Simulation summary

With r2SCAN meta-GGA, we obtain for interstitial C ($\mathrm{C_{i}}$) in zincblende zinc sulfide (F-43m, No. 216) (remark: the spin is unsure; a lower state may be missing) a local magnetic moment on the C atom in charge state +1, within its PAW sphere of 0.20 Bohr magnetons and a local magnetic moment on the C atom in charge state -1, within its PAW sphere of 0.19 Bohr magnetons.